Compound	Symmetry	System	Method	Remark	ΔE_sub [eV]
Ta2NbSb	P42/mmc	Mo substituting for Nb, 1 in 8	PET-OMat-S (machine-learned potential)	-	0.33
cubic Ba3BiO	#221	Ge(Bi) center, substituted fraction x = 1/8	r2SCAN+SOC	doubtful	0.83
γ-GaSe	#160	Bi(Ga) center (site 1 of 2), substituted fraction x = 1/14	MACE-MPA-0+D3(BJ) (machine-learned potential)	-	1.59
trigonal LaPdPb	#157	Mg(Pb) center, substituted fraction x = 1/9	PET-OMat-S (machine-learned potential)	-	0.24
rhombohedral Hf3ZrC2N2	#160	O(C) center (next to 3 Hf and 3 Zr), substituted fraction x = 1/8	SevenNet-l3i5 (machine-learned potential)	-	-2.87
1T-SiTe2	#164	I(Te) center, substituted fraction x = 1/36	rVV10	-	-0.87
V6FeIr	Pm-3	Co substituting for Fe, 1 in 4	HSE06	doubtful: it includes the strain energy of another functional's geometry	-0.90
orthorhombic BaYAgTe3	#63	Bi(Te) center (3-fold site), substituted fraction x = 1/18	PET-MAD-S 1.6 (machine-learned potential)	-	2.13
monoclinic La2CoGe2	#12	Y(La) center (11-fold site), substituted fraction x = 1/12	PBEsol	-	0.00
orthorhombic Bi2OS2	#36	Pb(Bi) center (3-fold site), substituted fraction x = 1/12	r2SCAN+rVV10	doubtful: it includes the strain energy of another functional's geometry	0.70
hexagonal HfZrCS	#187	Se(S) center (next to 6 Hf), substituted fraction x = 1/8	PBEsol	-	0.85
triclinic Pb5Sn2Se7	#2	In(Sn) center, substituted fraction x = 1/4	r2SCAN	doubtful: it includes the strain energy of another functional's geometry	-0.09
monoclinic Ni4Al	#12	Pb(Al) center, substituted fraction x = 1/6	SevenNet-0 (machine-learned potential)	-	2.71
wurtz-kesterite Li2ZnSnSe4	-	Ag(Li) center (site 1 of 2), substituted fraction x = 1/8	HSE06	-	1.84
monoclinic SrZnC2N4	#11	Se(N) center (site 2 of 3), substituted fraction x = 1/16	PBEsol	-	2.66
tetragonal AuNi5Te8	#119	Zn(Ni) center (4-fold site), substituted fraction x = 1/10	MS1	doubtful: it includes the strain energy of another functional's geometry	0.07
CsPH	P1	K substituting for Cs (10-fold site), 1 in 12	HSE06	-	0.19
tetragonal Rb2NaScBr6	#87	I(Br) center (2-fold site), substituted fraction x = 1/30	PBEsol	-	0.58
monoclinic Sn2OF5	#12	S(O) center, substituted fraction x = 1/4	HSE06	doubtful: it includes the strain energy of another functional's geometry	2.94
In6PAs2Sb3	P1	Ga substituting for In (site 5 of 6), 1 in 12	HSE06	-	-0.15
tetragonal Y2FeCo3Si4	#115	Rh(Co) center (site 2 of 3), substituted fraction x = 1/12	r2SCAN	-	-0.98
bixbyite In2O3	-	Pt(In) center (site 1 of 2), substituted fraction x = 1/16	HSE06	doubtful: it includes the strain energy of another functional's geometry	4.13
rhombohedral Pd3S8	#148	Se(S) center (4-fold site), substituted fraction x = 1/24	r2SCAN	-	0.20
Sc3CoIn3Ge2	P31m	As substituting for Ge, 1 in 6	r2SCAN	-	-0.21